Simulation summary

* free-standing (001) slab of polar orthorhombic (Pca21) HfO₂ with 6 cation layers, polar axis [001], (1×2) surface cell of 52 Å² with 2 × (OH⁻ adsorbed on the P+ surface, H⁺ on the P− surface) and 1 Be_Hf + 1 V_O, dopants at the slab center: r2SCAN on r2SCAN+rVV10 geometries (remark: not checked against measurements; the doped film is only metastable; sensitive to the arrangement of H; its sign can depend on which middle layer the dopants took) change on doping in the vacuum-level step (polarization's positive face minus polarization's negative face) 0.50 eV
* a free-standing (001) film of 6 cation layers cut from polar orthorhombic (Pca21) HfO2, polar axis c, 1×2 cell, with 2 × (OH⁻ added on the positive face and H⁺ added on the negative face), doped with 1 Ti for Hf per 52 Å² cell, dopants in the outermost cation layer at the polarization's negative face: PBEsol on r2SCAN+rVV10 geometries (remark: not checked against measurements; sensitive to the arrangement of H) change on doping in the vacuum-level step (polarization's positive face minus polarization's negative face) -0.02 eV
* a free-standing (001) film of 6 cation layers cut from polar orthorhombic (Pca21) HfO2, polar axis c, 1×2 cell, with 2 × (OH⁻ added on the positive face and H⁺ added on the negative face), doped with 2 La for Hf and 1 O vacancy per 52 Å² cell, dopants in the outermost cation layer at the polarization's negative face: LDA on r2SCAN+rVV10 geometries (remark: not checked against measurements; includes a lasting rearrangement of the host; sensitive to the arrangement of H) change on doping in the vacuum-level step (polarization's positive face minus polarization's negative face) 0.43 eV
* free-standing (001) slab of polar orthorhombic (Pca21) ZrO₂ with 6 cation layers, polar axis c, 1×2 cell, with 2 × (OH⁻ added on the positive face and H⁺ added on the negative face), doped with 1 Al for Zr and 1 interstitial H per 53 Å² cell, dopants in the middle layers: PBEsol on r2SCAN+rVV10 geometries (remark: not checked against measurements; sensitive to the arrangement of H; its sign can depend on which middle layer the dopants took) change on doping in the vacuum-level step (polarization's positive face minus polarization's negative face) 0.13 eV
* free-standing (001) slab of polar orthorhombic (Pca21) HfO₂ with 6 cation layers, polar axis c, 1×2 cell, with 2 × (OH⁻ added on the positive face and H⁺ added on the negative face), doped with 1 N for O and 1 F for O per 52 Å² cell, dopants in the outermost cation layer at the polarization's positive face: LDA on r2SCAN+rVV10 geometries (remark: not checked against measurements; includes a lasting rearrangement of the host; sensitive to the arrangement of H) change on doping in the vacuum-level step (polarization's positive face minus polarization's negative face) -0.26 eV
* free-standing (001) slab of polar orthorhombic (Pca21) HfO₂ with 6 cation layers, 1 Zr_Hf per 1×2 surface cell (52 Å²) in cation layer 1 from the P− surface, 2 × (OH⁻ on P+, H⁺ on P−) adsorbed per cell, polar axis ∥ [001]: PBEsol on r2SCAN+rVV10 geometries (remark: not checked against measurements; sensitive to the arrangement of H) change on doping in the vacuum-level step (polarization's positive face minus polarization's negative face) 0.02 eV
* a free-standing (001) film of 6 cation layers cut from polar orthorhombic (Pca21) ZrO2, polar axis c, 1×2 cell, with 2 × (OH⁻ added on the positive face and H⁺ added on the negative face), doped with 2 N for O and 1 O vacancy per 53 Å² cell, dopants in the middle layers: PBEsol on r2SCAN+rVV10 geometries (remark: not checked against measurements; the doped film is only metastable; sensitive to the arrangement of H; its sign can depend on which middle layer the dopants took) change on doping in the vacuum-level step (polarization's positive face minus polarization's negative face) 0.15 eV
* free-standing (001) slab of polar orthorhombic (Pca21) HfO₂ with 6 cation layers, polar along c, 1×2 in-plane supercell, 2 ion pairs adsorbed (OH⁻ on the positive side, H⁺ on the negative side), 2 substitutional aluminum on hafnium sites and 1 oxygen vacancy per 52 Å² supercell, dopants in the cation plane nearest the negative polar surface: PBEsol on r2SCAN+rVV10 geometries (remark: not checked against measurements; sensitive to the arrangement of H) change on doping in the vacuum-level step (polarization's positive face minus polarization's negative face) -0.27 eV